{"compound": "Lu2Ge2O7 (lutetium digermanate)", "space_group": "No. 12", "method": "r2SCAN shifted to the HSE06 gap", "E_onset (direct absorption, α = 1/μm) [eV]": 5.82, "computed absorption onset relative to the band gap [eV]": 0.07, "E_onset (direct absorption, α = 10/μm) [eV]": 6.82, "α at 589 nm (direct transitions only) [per μm]": 0.00, "theoretical maximum power conversion efficiency of a 0.5 μm thick solar cell from direct absorption [%]": 0.0}
{"compound": "CeGdH2Cl4", "space_group": "P-6m2", "method": "r2SCAN+rVV10", "density-of-states mass of conduction electrons [m0]": 15, "NC (300 K) [cm^-3]": 1.5e+21, "CB1–CB2 separation within the CBM spin channel [eV]": 0.00, "density of states effective mass of holes [m0]": 18, "valence-band effective DOS at 300 K [cm^-3]": 1.9e+21, "splitting between the top valence band and the next same-spin band [eV]": 0.00}
{"compound": "potassium barium protactinium telluride (K2BaPaTe4)", "space_group": "No. 10", "method": "r2SCAN+rVV10", "mean atoms-in-molecules (AIM) charge on K [e]": 0.80, "mean atoms-in-molecules (AIM) charge on Ba [e]": 1.38, "mean atoms-in-molecules (AIM) charge on Pa [e]": 1.95, "mean atoms-in-molecules (AIM) charge on Te [e]": -1.23}
{"compound": "intermetallic YZr2Rh2", "space_group": "No. 139", "method": "r²SCAN", "spectral reflectance R(λ) at 450 nm [%]": 46, "spectral reflectance R(λ) at 550 nm [%]": 51, "spectral reflectance R(λ) at 633 nm [%]": 51, "spectral reflectance R(λ) at 650 nm [%]": 51}
{"compound": "C12H9Cl2N3O4", "space_group": "P-1", "method": "r2SCAN+rVV10", "splitting of the top two valence bands [eV]": 0.00}
{"compound": "BaCa2Cu2Ge2", "space_group": "R-3m", "method": "r²SCAN", "electric field gradient (EFG) Vzz at barium nuclei [×10²¹ V/m²]": -6.17, "EFG asymmetry parameter η at the Ba site": 0.00, "absolute value of eQV_zz/h at the barium nucleus [MHz]": 35.2, "highest pure quadrupole resonance frequency of barium [MHz]": 17.6, "electric field gradient (EFG) Vzz at calcium nuclei [×10²¹ V/m²]": 2.19, "EFG asymmetry parameter η at the Ca site": 0.00}
{"compound": "FeIn2TeSe3", "space_group": "No. 1", "method": "r2SCAN+rVV10", "splitting between the top valence band and the next same-spin band [eV]": 0.68}
{"compound": "Sr2Pt(OH)8", "space_group": "No. 14", "method": "r²SCAN", "C11 [GPa]": 98.6, "C12 [GPa]": 37.0, "C13 [GPa]": 38.5, "C22 [GPa]": 99.0, "C23 [GPa]": 44.1, "C33 [GPa]": 99.7}
{"compound": "Sc3Cu3Ge2Si", "space_group": "No. 189", "method": "r²SCAN", "Cu–Si nearest-neighbor distance [Å]": 2.49, "Cu–Ge nearest-neighbor distance [Å]": 2.53, "Sc–Ge nearest-neighbor distance [Å]": 2.75}
{"compound": "CsLaGeS4", "space_group": "No. 11", "method": "r2SCAN+rVV10", "density-of-states mass of conduction electrons [m0]": 1.4, "NC (300 K) [cm^-3]": 4.4e+19, "energy separation to the next conduction band [eV]": 0.35, "hole effective mass mp* [m0]": 0.85, "density of states effective mass of holes [m0]": 2.3, "valence-band effective DOS at 300 K [cm^-3]": 8.8e+19}
{"compound": "cesium sodium neptunium oxide (Cs4NaNp3O12)", "space_group": "No. 139", "method": "r2SCAN+U", "enthalpy of formation [eV/atom]": -2.6}
{"compound": "barium iron iridium arsenide (BaFeIrAs2)", "space_group": "No. 119", "method": "r²SCAN", "DOS at EF with SOC [per eV per atom]": 0.60}
{"compound": "AcCH", "space_group": "C2/m", "method": "r²SCAN", "N_6d(EF) of Ac in states/(eV·Ac atom)": 0.54, "N_5f(EF) of Ac in states/(eV·Ac atom)": 0.10, "N_2p(EF) of C in states/(eV·C atom)": 0.23, "N_1s(EF) of H in states/(eV·H atom)": 0.007}
{"compound": "Y4IrSeS2", "space_group": "No. 10", "method": "r²SCAN", "imaginary dielectric function ε2 (interband only) at 0.5 eV": 47, "imaginary dielectric function ε2 (interband only) at 0.75 eV": 19, "imaginary dielectric function ε2 (interband only) at 1 eV": 7.8, "imaginary dielectric function ε2 (interband only) at 1.25 eV": 5.4, "imaginary dielectric function ε2 (interband only) at 1.5 eV": 3.9, "imaginary dielectric function ε2 (interband only) at 2 eV": 3.0}
{"compound": "potassium osmium bromide (KOsBr6)", "space_group": "No. 15", "method": "r2SCAN+rVV10", "hole band mass in a direction inclined at 3° to [100] [m0]": 3.8, "hole effective mass along the b axis [m0]": 5.8, "mh* (3° from c*) [m0]": 19}
{"compound": "nickel zinc silicide (Ni2ZnSi2)", "space_group": "No. 164", "method": "r²SCAN", "volume [Å³/atom]": 12}
{"compound": "sodium bismuth plutonium telluride (Na3BiPu2Te6)", "space_group": "No. 12", "method": "r2SCAN+rVV10 shifted to the HSE06 gap", "computed absorption onset relative to the band gap [eV]": 0.31, "E_onset (direct absorption, α = 10/μm) [eV]": 3.17, "α at 589 nm (direct transitions only) [per μm]": 0.65, "theoretical maximum power conversion efficiency of a 0.5 μm thick solar cell from direct absorption [%]": 16.9}
{"compound": "Ag3CrO6", "space_group": "Cmc21", "method": "r²SCAN", "remark": "metallic, and in good metals electrons carry most of the heat", "bulk-to-shear modulus ratio": 2.76, "longitudinal elastic wave velocity (vl) [km s⁻¹]": 3.65, "speed of sound (transverse waves) [km s⁻¹]": 1.80, "average acoustic velocity [km s⁻¹]": 2.02, "Debye temperature (ΘD) [K]": 251, "minimum lattice thermal conductivity κ_min [W m-1 K-1]": 0.70}
{"compound": "La2FeIr3P4", "space_group": "P-4m2", "method": "r²SCAN", "DOS at EF with SOC [per eV per atom]": 0.49, "cohesive energy with SOC [eV/atom]": 5.56}
{"compound": "Y5Pt2Ag", "space_group": "I4/mcm", "method": "r²SCAN", "Y–Pt nearest-neighbor distance [Å]": 2.90, "Y–Ag nearest-neighbor distance [Å]": 3.29}
{"compound": "AgZn2AlO4", "space_group": "I-42m", "method": "r2SCAN+SOC", "band gap Eg including spin-orbit coupling (r2SCAN) [eV]": 0.73}
{"compound": "strontium palladium gallium antimonide (Sr2Pd4GaSb3)", "space_group": "No. 115", "method": "r²SCAN", "Pd 4d orbital occupancy per atom": 9.4, "occupied Pd 4d band center relative to the Fermi level [eV]": -3.34, "Ga 4s orbital occupancy per atom": 1.4, "occupied Ga 4s band center relative to the Fermi level [eV]": -6.17, "Ga 4p orbital occupancy per atom": 2.2, "occupied Ga 4p band center relative to the Fermi level [eV]": -2.79}
{"compound": "La8P3OS4", "space_group": "R-3m", "method": "r2SCAN+rVV10", "mean Bader basin volume V_Bader of La [Å³]": 22.4, "mean Bader basin volume V_Bader of P [Å³]": 30.2, "mean Bader basin volume V_Bader of O [Å³]": 17.6, "mean Bader basin volume V_Bader of S [Å³]": 28.5}
{"compound": "zinc tin fluoride (ZnSnF4)", "space_group": "No. 2", "method": "r²SCAN", "hydrostatic pressure coefficient of the energy gap [meV/GPa]": -123, "computed band-gap deformation potential dE_g/d ln V [eV]": 4.18, "computed V(∂Eg^dir/∂V) [eV]": 4.18, "B [GPa]": 34.1}
{"compound": "Ta8W2Ru", "space_group": "C2/m", "method": "r²SCAN", "C44 [GPa]": 68.3, "C55 [GPa]": 94.7, "C66 [GPa]": 84.4, "C15 [GPa]": 0.2, "C25 [GPa]": -2.6, "C35 [GPa]": -1.6}
{"compound": "MgIrPdIn", "space_group": "F-43m", "method": "r²SCAN", "remark": "elastically unstable", "C11 [GPa]": 143, "C12 [GPa]": 157, "C44 [GPa]": 89.2}
{"compound": "VPt6Al", "space_group": "P4/mmm", "method": "r²SCAN", "elastic shear modulus [GPa]": 102, "modulus of elasticity in tension [GPa]": 269, "Poisson's ratio": 0.32, "crystal density [g/cm3]": 17.6, "B [GPa]": 252, "universal anisotropy index A^U": 0.19}
{"compound": "copper manganese indium sulfide (Cu2MnInS4)", "space_group": "No. 121", "method": "r²SCAN", "normalized volume derivative of the magnetic moment, (V/M)(dM/dV)": 0.60, "B [GPa]": 72.4}
{"compound": "intermetallic Y4RhAu3", "space_group": "No. 123", "method": "r²SCAN", "imaginary dielectric function ε2 (interband only) at 0.5 eV": 63, "imaginary dielectric function ε2 (interband only) at 0.75 eV": 38, "imaginary dielectric function ε2 (interband only) at 1 eV": 22, "imaginary dielectric function ε2 (interband only) at 1.25 eV": 11, "imaginary dielectric function ε2 (interband only) at 1.5 eV": 6.8, "imaginary dielectric function ε2 (interband only) at 2 eV": 5.8}
{"compound": "VFeIrZn", "space_group": "F-43m", "method": "r²SCAN", "free-carrier plasma energy without interband screening [eV]": 2.21, "position of the lowest plasmon resonance [eV]": 15.68, "percentage of solar radiation absorbed by an opaque slab [%]": 40, "T_lum (film thickness 10 nm) [%]": 15, "average interband ε₂ between 800 and 2500 nm": 47}
{"compound": "BaTbNpO6", "space_group": "P-31c", "method": "r²SCAN", "density-of-states mass of conduction electrons [m0]": 34, "NC (300 K) [cm^-3]": 4.9e+21, "energy separation to the next conduction band [eV]": 0.00, "hole effective mass mp* [m0]": 4.9, "density of states effective mass of holes [m0]": 7.0, "valence-band effective DOS at 300 K [cm^-3]": 4.6e+20}
{"compound": "Cu4GaP10", "space_group": "R3m", "method": "r²SCAN", "spectral reflectance R(λ) at 450 nm [%]": 41, "spectral reflectance R(λ) at 550 nm [%]": 40, "spectral reflectance R(λ) at 633 nm [%]": 39, "spectral reflectance R(λ) at 650 nm [%]": 38}